Calculated properties

We ran RPBE ΔSCF on r2SCAN+rVV10 geometries on a surface Co atom (bonded to 9 Co, and to 2 C and Mo of the adsorbate; 0.3 Å above the adsorbate-free surface's top heavy atom) beside intact adsorbed Mo(C6H6)2 on clean Co(0001) surface (coverage 1.19 per nm²) (remark: its lab check passed, but had no case like this; partly dissociated, with a bond stretched by over 18%; its calibration, in a metal, may not carry over; about the mean of a spin-split line) and found that its Co 2p3/2 core-level binding energy relative to EF (calibrated against one experimental peak) is 778.17 eV.